First-principles data

formula  system  functional  remark  result
H_i in a-In-Y-O (In:Y = 5:1)  mean over sites, Fermi level at the conduction band minimum, against ½H$_{2}$  HSE  a learned potential made the glass; not checked against measurements; some of its traps are shallow in r2SCAN, and may ionise in a larger cell  E$_{f}$ (q = -1) 0.65 eV
H* on Si-terminated TaSi$_{2}$(10$\bar{1}$2) pre-covered with 13.8 H nm⁻²  surface cell area 1.53 nm²  r2SCAN+rVV10//rev-vdW-DF2  the same calculation in rev-vdW-DF2 missed its lab check on clean surfaces; the surface itself rearranges  formation energy relative to H$_{2}$(g) -0.15 eV; adsorption energy penalty vs. the clean surface (positive = weaker binding) 0.31 eV
interstitial O near the interface of amorphous SiO$_{2}$ on amorphous InGaZnO$_{4}$ (model 2)  in a-SiO$_{2}$ 0.4 Å from interface 2, bound to 2 O at charge +2, to 1 Si + 2 Zn at charge -2, Fermi energy at the a-InGaZnO$_{4}$ valence-band edge, against the isolated O$_{2}$ molecule  HISS  one site in one model; not checked against measurements  E$_{f}$ (q = +2) -2.03 eV; E$_{f}$ (q = +1) -0.29 eV; E$_{f}$ (q = 0) 1.44 eV
interstitial-type O defect near the boundary of non-crystalline HfO$_{2}$ on non-crystalline InGa$_{3}$Zn$_{2}$O$_{8}$  0.0 Å into the amorphous HfO2 from interface 2, bonded to 2 O at charge +2, bonded to 2 Hf + 1 In + 1 Zn at charge -2, Fermi level at the VBM of amorphous InGa3Zn2O8, against O2 molecules  r²SCAN  one site in one model; its depth differs with its charge; not checked against measurements  E$_{f}$ (q = +1) 0.41 eV
Cu on Ga's site near the interface of amorphous Al2O3 on amorphous InGa3Zn2O8  0.4 Å into the amorphous InGa3Zn2O8 from interface 1, at a site bonded to 4 O, Fermi level at the VBM of amorphous InGa3Zn2O8, against fcc Cu and α-Ga  r²SCAN  one site in one model; not checked against measurements  E$_{f}$ (q = 0) 4.33 eV; E$_{f}$ (q = -1) 5.30 eV
CHCHCH on Pt(111)  -  optB88-vdW//rev-vdW-DF2  the same calculation in rev-vdW-DF2 missed its lab check  E$_{form}$ using CH$_{4}$ gas and H$_{2}$ gas as references 2.94 eV
V_Ga near the interface of pseudomorphic Al$_{0.25}$Ga$_{0.75}$N on GaN(0001)  6.1 Å into the Al0.25Ga0.75N from interface 2, the N face, (000-1), of GaN against Al0.25Ga0.75N, at a site bonded to 4 N, Fermi level at the VBM of GaN, against α-Ga  HSE  one site in one model; the defect moves or rebonds away from this site; includes a wider rearrangement of the stack; a hybrid's energy for a metal is a doubtful reference; not checked against measurements  E$_{f}$ (q = +2) 6.69 eV
Ti(N(CH3)2)2Cl adsorbed on Si/Ti-terminated Ti5Si3(0001)  -  rev-vdW-DF2  this method missed its lab check; the program warned about an electronic state  ΔE$_{f}$ (vs. Ti(s), CH$_{4}$(g), NH$_{3}$(g), HCl(g), H$_{2}$(g)) -1.92 eV